First-principles data

At the r²SCAN level, Ba3LuIr2O9 (space group P63/mmc) shows a logarithmic volume derivative of the magnetic moment of 1.19 and a bulk modulus B of 137 GPa. At the r²SCAN level, La₄CoAg₃ (space group P4/mmm) shows a logarithmic volume derivative of the magnetic moment of 0.62 and a bulk modulus B of 53.7 GPa. At the r²SCAN level, Ta6CoSn2 (space group P-62m) shows a logarithmic volume derivative of the magnetic moment of 4.64 and a bulk modulus B of 187 GPa. According to r²SCAN, PdCuAsO (space group P4/nmm) has a logarithmic volume derivative of the magnetic moment of 2.79 and a bulk modulus B of 67.3 GPa. According to r²SCAN, CeCo4B (space group P6/mmm) has a logarithmic volume derivative of the magnetic moment of 1.75 and a bulk modulus B of 165 GPa. At the r²SCAN level, MnAu5Al (space group P4/mmm) shows a logarithmic volume derivative of the magnetic moment of 0.20 and a bulk modulus B of 129 GPa. According to r²SCAN, AgCuPd₂F₈ (space group P1̄) has a logarithmic volume derivative of the magnetic moment of 0.09 and a bulk modulus B of 46.3 GPa. According to r²SCAN, VMoMn4 (space group C2) has a logarithmic volume derivative of the magnetic moment of 2.01 and a bulk modulus B of 95.3 GPa. At the r²SCAN level, CoIr₂ (space group Immm) shows a logarithmic volume derivative of the magnetic moment of 2.14 and a bulk modulus B of 297 GPa. According to r²SCAN, 4H-BaRuO₃ (space group P6₃/mmc) has a logarithmic volume derivative of the magnetic moment of 3.24 and a bulk modulus B of 107 GPa. According to r²SCAN, HfMnCo₂ (space group Fm3̄m) has a logarithmic volume derivative of the magnetic moment of 0.73 and a bulk modulus B of 166 GPa. At the r2SCAN+rVV10 level, Y₆CoTe₅ (space group C2/m) shows a logarithmic volume derivative of the magnetic moment of 0.73 and a bulk modulus B of 54.5 GPa. At the r²SCAN level, Ti₄IrBi₂ (space group I4/mcm) shows a logarithmic volume derivative of the magnetic moment of 2.72 and a bulk modulus B of 86.1 GPa. According to r²SCAN, FeAl₁₂ (space group Im3̄) has a logarithmic volume derivative of the magnetic moment of 4.60 and a bulk modulus B of 88.9 GPa. At the r²SCAN level, Ni₇Ga₃ (space group C2/m) shows a logarithmic volume derivative of the magnetic moment of 5.26 and a bulk modulus B of 196 GPa. At the r2SCAN+rVV10 level, La₆RhTe₂ (space group P6̄2m) shows a logarithmic volume derivative of the magnetic moment of 6.16 and a bulk modulus B of 52.6 GPa.